Simulation summary

Calculations on B2 WMo with DFT-r2SCAN yield a rms displacement along one axis at 0 K (W) of 0.026 Å and a rms displacement along one axis at 0 K (Mo) of 0.029 Å.

With r²SCAN+rVV10, we obtain for C16H12N2O2 in P-1 a rms displacement along one axis at 0 K (C) of 0.067 Å, a rms displacement along one axis at 0 K (H) of 0.138 Å, a rms displacement along one axis at 0 K (O) of 0.077 Å and a rms displacement along one axis at 0 K (N) of 0.061 Å.

With DFT-r2SCAN, we obtain for Ba2Zn2SbAsF2 in P4mm a rms displacement along one axis at 0 K (Ba) of 0.039 Å, a rms displacement along one axis at 0 K (Zn) of 0.051 Å, a rms displacement along one axis at 0 K (Sb) of 0.040 Å, a rms displacement along one axis at 0 K (As) of 0.046 Å and a rms displacement along one axis at 0 K (F) of 0.066 Å.

With r²SCAN+rVV10, we obtain for AgInTeSe in Cc a rms displacement along one axis at 0 K (Ag) of 0.056 Å, a rms displacement along one axis at 0 K (In) of 0.045 Å, a rms displacement along one axis at 0 K (Te) of 0.044 Å and a rms displacement along one axis at 0 K (Se) of 0.048 Å.

With DFT-r2SCAN, we obtain for Sr5Cr2N6 in C2/c a rms displacement along one axis at 0 K (Sr) of 0.043 Å, a rms displacement along one axis at 0 K (Cr) of 0.038 Å and a rms displacement along one axis at 0 K (N) of 0.061 Å.

Calculations on rubidium calcium bromide in Pnma with r²SCAN+rVV10 yield a rms displacement along one axis at 0 K (Rb) of 0.061 Å, a rms displacement along one axis at 0 K (Ca) of 0.054 Å and a rms displacement along one axis at 0 K (Br) of 0.058 Å.

With DFT-r2SCAN, we obtain for ThB4O8 in C2/c a rms displacement along one axis at 0 K (Th) of 0.027 Å, a rms displacement along one axis at 0 K (B) of 0.048 Å and a rms displacement along one axis at 0 K (O) of 0.049 Å.

Calculations on Fe6GaSi in P4/mmm with DFT-r2SCAN yield a rms displacement along one axis at 0 K (Fe) of 0.040 Å, a rms displacement along one axis at 0 K (Ga) of 0.038 Å and a rms displacement along one axis at 0 K (Si) of 0.048 Å.